DFT results

With PET-OMat-S (machine-learned potential), we obtain for Cd1 Sn1 Te2 (space group R-3m, no. 166) (+3.38% shear strain between [0001] and [11-20]) an E_strained − E_unstrained of 1.827 meV atom⁻¹ and a shear stress σ_s of 0.567 GPa.
Calculations on F1 K3 Te1 (space group Pm-3m, no. 221) (+2.4% biaxial strain in the (001) plane) with PBE+D3 (remark: doubtful) yield an E_strained − E_unstrained of 4.704 meV atom⁻¹ and a direction-averaged in-plane stress σ_ip (positive for tension) of 1.024 GPa.
Calculations on β-SnSe (-0.8% biaxial strain in the (010) plane) with rev-vdW-DF2 yield an E_strained − E_unstrained of 1.383 meV atom⁻¹ and a direction-averaged in-plane stress σ_ip (positive for tension) of -1.010 GPa.
With PBE+D3(BJ), we obtain for HfSnS2Se2 (space group P2/m) (-1.5% biaxial strain in the (100) plane) an E_strained − E_unstrained of 3.430 meV atom⁻¹ and a direction-averaged in-plane stress σ_ip (positive for tension) of -1.633 GPa.
Calculations on As3 Cl3 Cs4 (space group Cm, no. 8) (-1% biaxial strain in the (001) plane) with GGA-PBEsol yield an E_strained − E_unstrained of 0.439 meV atom⁻¹ and a direction-averaged in-plane stress σ_ip (positive for tension) of -0.136 GPa.
Calculations on cubic perovskite SrTiO3 (+2.4% uniaxial strain along [110], other dimensions held) with MACE-MPA-0 (machine-learned potential) yield an E_strained − E_unstrained of 6.700 meV atom⁻¹ and a σ_uniaxial (tensile > 0) of 7.112 GPa.
Calculations on CaPd2Ge2 (space group I4/mmm) (+1.5% biaxial strain in the (001) plane) with PET-OMAD-S (machine-learned potential) yield an E_strained − E_unstrained of 2.568 meV atom⁻¹ and a direction-averaged in-plane stress σ_ip (positive for tension) of 1.400 GPa.
With MACE-MPA-0+D3(BJ) (machine-learned potential), we obtain for beta-Y2Si2O7 (space group C2/m) (+1.6% biaxial strain in the (100) plane, other dimensions held) an E_strained − E_unstrained of 5.780 meV atom⁻¹ and a direction-averaged in-plane stress σ_ip (positive for tension) of 4.279 GPa.
With MACE-MPA-0 (machine-learned potential), we obtain for Pt1 Sn4 (space group Ccce, no. 68) (+0.75% biaxial strain in the (001) plane) an E_strained − E_unstrained of 0.898 meV atom⁻¹ and a direction-averaged in-plane stress σ_ip (positive for tension) of 0.756 GPa.
Calculations on Hf3 O8 Zr1 (space group Amm2, no. 38) (-2.4% uniaxial strain along [010], other dimensions held) with PET-OMAD-S (machine-learned potential) yield an E_strained − E_unstrained of 7.676 meV atom⁻¹ and a σ_uniaxial (tensile > 0) of -9.690 GPa.
With MACE-MPA-0 (machine-learned potential), we obtain for Co1 Fe1 O2 (space group P3m1, no. 156) (-0.75% uniaxial strain along [0001]) an E_strained − E_unstrained of 0.419 meV atom⁻¹ and a σ_uniaxial (tensile > 0) of -1.663 GPa.
With PET-OMAD-S (machine-learned potential), we obtain for Cu4 Ga1 In3 O8 (space group P2/m, no. 10) (+3% uniaxial strain along [100], other dimensions held) an E_strained − E_unstrained of 6.499 meV atom⁻¹ and a σ_uniaxial (tensile > 0) of 5.191 GPa.
Calculations on a 2D slab of Ga1 In1 Se2 (+2.25% biaxial strain in its plane) with DFT-LDA yield an E_strained − E_unstrained of 7.761 meV atom⁻¹ and an avg. in-plane σ_2D (tension > 0) of 1.732 N/m.
Calculations on Hf1 O6 Sr2 Ti1 (space group Fm-3m, no. 225) (-3.6% uniaxial strain along [001]) with SevenNet-0+D3(BJ) (machine-learned potential) yield an E_strained − E_unstrained of 16.95 meV atom⁻¹ and a σ_uniaxial (tensile > 0) of -12.24 GPa.
Calculations on Cu2 Ga1 In1 Se4 (space group I-4, no. 82) (+4.5% shear strain between [001] and [100]) with PET-OMat-S (machine-learned potential) yield an E_strained − E_unstrained of 4.967 meV atom⁻¹ and a shear stress σ_s of 1.492 GPa.
Calculations on TaNb3O8 (space group Cmmm) (+1% biaxial strain in the (001) plane) with GGA-PBE (remark: doubtful) yield an E_strained − E_unstrained of 2.130 meV atom⁻¹.